Calculations on Ba3Si2P4 (#15) with r²SCAN+rVV10 yield a F_vib including zero-point energy at 50 K of 37 meV per atom, a F_vib including zero-point energy at 100 K of 33 meV per atom, a F_vib including zero-point energy at 200 K of 14 meV per atom, a F_vib including zero-point energy at 298 K of -15 meV per atom, a F_vib including zero-point energy at 600 K of -145 meV per atom and a F_vib including zero-point energy at 1000 K of -376 meV per atom. Calculations on ZnCN2 (#122) with r2SCAN meta-GGA yield a F_vib including zero-point energy at 50 K of 105 meV per atom, a F_vib including zero-point energy at 100 K of 103 meV per atom, a F_vib including zero-point energy at 200 K of 94 meV per atom, a F_vib including zero-point energy at 298 K of 78 meV per atom, a F_vib including zero-point energy at 600 K of -2 meV per atom and a F_vib including zero-point energy at 1000 K of -158 meV per atom. Calculations on BaPbGeO4 (#19) with r2SCAN meta-GGA yield a F_vib including zero-point energy at 50 K of 54 meV per atom, a F_vib including zero-point energy at 100 K of 50 meV per atom, a F_vib including zero-point energy at 200 K of 35 meV per atom, a F_vib including zero-point energy at 298 K of 10 meV per atom, a F_vib including zero-point energy at 600 K of -103 meV per atom and a F_vib including zero-point energy at 1000 K of -309 meV per atom. With r²SCAN+rVV10, we obtain for 2H-NbSe2 a F_vib including zero-point energy at 50 K of 32 meV per atom, a F_vib including zero-point energy at 100 K of 29 meV per atom, a F_vib including zero-point energy at 200 K of 11 meV per atom, a F_vib including zero-point energy at 298 K of -17 meV per atom, a F_vib including zero-point energy at 600 K of -147 meV per atom and a F_vib including zero-point energy at 1000 K of -378 meV per atom. Calculations on Bi2Sn2Te5 (#164) with r²SCAN+rVV10 yield a F_vib including zero-point energy at 50 K of 13 meV per atom, a F_vib including zero-point energy at 100 K of 4 meV per atom, a F_vib including zero-point energy at 200 K of -31 meV per atom, a F_vib including zero-point energy at 298 K of -77 meV per atom, a F_vib including zero-point energy at 600 K of -265 meV per atom and a F_vib including zero-point energy at 1000 K of -573 meV per atom. With r²SCAN+rVV10, we obtain for Cd3BeTe4 (#215) a F_vib including zero-point energy at 50 K of 24 meV per atom, a F_vib including zero-point energy at 100 K of 17 meV per atom, a F_vib including zero-point energy at 200 K of -11 meV per atom, a F_vib including zero-point energy at 298 K of -49 meV per atom, a F_vib including zero-point energy at 600 K of -211 meV per atom and a F_vib including zero-point energy at 1000 K of -484 meV per atom. Calculations on Sr5Bi2Te2S6 (#164) with r²SCAN+rVV10 yield a F_vib including zero-point energy at 50 K of 25 meV per atom, a F_vib including zero-point energy at 100 K of 20 meV per atom, a F_vib including zero-point energy at 200 K of -3 meV per atom, a F_vib including zero-point energy at 298 K of -37 meV per atom, a F_vib including zero-point energy at 600 K of -185 meV per atom and a F_vib including zero-point energy at 1000 K of -441 meV per atom. Calculations on FeSb2F8 (P-1) with r²SCAN+U+rVV10 yield a F_vib including zero-point energy at 50 K of 44 meV per atom, a F_vib including zero-point energy at 100 K of 41 meV per atom, a F_vib including zero-point energy at 200 K of 26 meV per atom, a F_vib including zero-point energy at 298 K of 1 meV per atom, a F_vib including zero-point energy at 600 K of -115 meV per atom and a F_vib including zero-point energy at 1000 K of -326 meV per atom. With r²SCAN+rVV10, we obtain for CuGaGeTe4 (#82) a F_vib including zero-point energy at 50 K of 23 meV per atom, a F_vib including zero-point energy at 100 K of 16 meV per atom, a F_vib including zero-point energy at 200 K of -10 meV per atom, a F_vib including zero-point energy at 298 K of -47 meV per atom, a F_vib including zero-point energy at 600 K of -206 meV per atom and a F_vib including zero-point energy at 1000 K of -476 meV per atom. With r²SCAN+rVV10, we obtain for In3TeSe3 (#148) a F_vib including zero-point energy at 50 K of 20 meV per atom, a F_vib including zero-point energy at 100 K of 13 meV per atom, a F_vib including zero-point energy at 200 K of -16 meV per atom, a F_vib including zero-point energy at 298 K of -55 meV per atom, a F_vib including zero-point energy at 600 K of -222 meV per atom and a F_vib including zero-point energy at 1000 K of -503 meV per atom. Calculations on SnF4 (I41/a) with r2SCAN meta-GGA yield a F_vib including zero-point energy at 50 K of 59 meV per atom, a F_vib including zero-point energy at 100 K of 57 meV per atom, a F_vib including zero-point energy at 200 K of 48 meV per atom, a F_vib including zero-point energy at 298 K of 30 meV per atom, a F_vib including zero-point energy at 600 K of -61 meV per atom and a F_vib including zero-point energy at 1000 K of -239 meV per atom. With r²SCAN+rVV10, we obtain for C5HF4N (#62) a F_vib including zero-point energy at 50 K of 141 meV per atom, a F_vib including zero-point energy at 100 K of 139 meV per atom, a F_vib including zero-point energy at 200 K of 130 meV per atom, a F_vib including zero-point energy at 298 K of 116 meV per atom, a F_vib including zero-point energy at 600 K of 50 meV per atom and a F_vib including zero-point energy at 1000 K of -83 meV per atom. With r²SCAN+rVV10, we obtain for NH4In(C2O4)2·2H2O (#180) a F_vib including zero-point energy at 50 K of 180 meV per atom, a F_vib including zero-point energy at 100 K of 178 meV per atom, a F_vib including zero-point energy at 200 K of 171 meV per atom, a F_vib including zero-point energy at 298 K of 158 meV per atom, a F_vib including zero-point energy at 600 K of 96 meV per atom and a F_vib including zero-point energy at 1000 K of -29 meV per atom. With r2SCAN meta-GGA, we obtain for Zn2GeSiN4 (#82) a F_vib including zero-point energy at 50 K of 85 meV per atom, a F_vib including zero-point energy at 100 K of 84 meV per atom, a F_vib including zero-point energy at 200 K of 78 meV per atom, a F_vib including zero-point energy at 298 K of 65 meV per atom, a F_vib including zero-point energy at 600 K of -5 meV per atom and a F_vib including zero-point energy at 1000 K of -150 meV per atom. With r2SCAN meta-GGA, we obtain for LaOBr (#129) a F_vib including zero-point energy at 50 K of 37 meV per atom, a F_vib including zero-point energy at 100 K of 32 meV per atom, a F_vib including zero-point energy at 200 K of 13 meV per atom, a F_vib including zero-point energy at 298 K of -16 meV per atom, a F_vib including zero-point energy at 600 K of -147 meV per atom and a F_vib including zero-point energy at 1000 K of -380 meV per atom. With r2SCAN meta-GGA, we obtain for Pt4SeS3 (#115) a F_vib including zero-point energy at 50 K of 42 meV per atom, a F_vib including zero-point energy at 100 K of 38 meV per atom, a F_vib including zero-point energy at 200 K of 22 meV per atom, a F_vib including zero-point energy at 298 K of -3 meV per atom, a F_vib including zero-point energy at 600 K of -123 meV per atom and a F_vib including zero-point energy at 1000 K of -340 meV per atom. Calculations on EuIrSi3 (#107) with r2SCAN meta-GGA yield a F_vib including zero-point energy at 50 K of 39 meV per atom, a F_vib including zero-point energy at 100 K of 36 meV per atom, a F_vib including zero-point energy at 200 K of 21 meV per atom, a F_vib including zero-point energy at 298 K of -5 meV per atom, a F_vib including zero-point energy at 600 K of -125 meV per atom and a F_vib including zero-point energy at 1000 K of -342 meV per atom. With r²SCAN+U, we obtain for RbNa7Co2O6 (#12) a F_vib including zero-point energy at 50 K of 46 meV per atom, a F_vib including zero-point energy at 100 K of 43 meV per atom, a F_vib including zero-point energy at 200 K of 29 meV per atom, a F_vib including zero-point energy at 298 K of 6 meV per atom, a F_vib including zero-point energy at 600 K of -106 meV per atom and a F_vib including zero-point energy at 1000 K of -313 meV per atom. Calculations on Mg3SiO4F2 (Pnma) with r2SCAN meta-GGA yield a F_vib including zero-point energy at 50 K of 79 meV per atom, a F_vib including zero-point energy at 100 K of 79 meV per atom, a F_vib including zero-point energy at 200 K of 73 meV per atom, a F_vib including zero-point energy at 298 K of 61 meV per atom, a F_vib including zero-point energy at 600 K of -10 meV per atom and a F_vib including zero-point energy at 1000 K of -158 meV per atom. With r2SCAN meta-GGA, we obtain for Dy3CoGaSe7 (P63) a F_vib including zero-point energy at 50 K of 24 meV per atom, a F_vib including zero-point energy at 100 K of 18 meV per atom, a F_vib including zero-point energy at 200 K of -6 meV per atom, a F_vib including zero-point energy at 298 K of -41 meV per atom, a F_vib including zero-point energy at 600 K of -194 meV per atom and a F_vib including zero-point energy at 1000 K of -455 meV per atom. With r2SCAN meta-GGA, we obtain for ScGe3 (#63) a F_vib including zero-point energy at 50 K of 30 meV per atom, a F_vib including zero-point energy at 100 K of 26 meV per atom, a F_vib including zero-point energy at 200 K of 7 meV per atom, a F_vib including zero-point energy at 298 K of -22 meV per atom, a F_vib including zero-point energy at 600 K of -157 meV per atom and a F_vib including zero-point energy at 1000 K of -394 meV per atom. With r2SCAN meta-GGA, we obtain for TiAs2O7 (#14) a F_vib including zero-point energy at 50 K of 79 meV per atom, a F_vib including zero-point energy at 100 K of 77 meV per atom, a F_vib including zero-point energy at 200 K of 69 meV per atom, a F_vib including zero-point energy at 298 K of 54 meV per atom, a F_vib including zero-point energy at 600 K of -27 meV per atom and a F_vib including zero-point energy at 1000 K of -186 meV per atom. With r²SCAN+U, we obtain for PbCrO(BO3) (Pnma) a F_vib including zero-point energy at 50 K of 87 meV per atom, a F_vib including zero-point energy at 100 K of 86 meV per atom, a F_vib including zero-point energy at 200 K of 77 meV per atom, a F_vib including zero-point energy at 298 K of 62 meV per atom, a F_vib including zero-point energy at 600 K of -16 meV per atom and a F_vib including zero-point energy at 1000 K of -172 meV per atom. With r²SCAN+rVV10, we obtain for Cd(CH4N2S)2(SCN)2·2H2O (P-1) a F_vib including zero-point energy at 50 K of 186 meV per atom, a F_vib including zero-point energy at 100 K of 184 meV per atom, a F_vib including zero-point energy at 200 K of 175 meV per atom, a F_vib including zero-point energy at 298 K of 160 meV per atom, a F_vib including zero-point energy at 600 K of 92 meV per atom and a F_vib including zero-point energy at 1000 K of -41 meV per atom.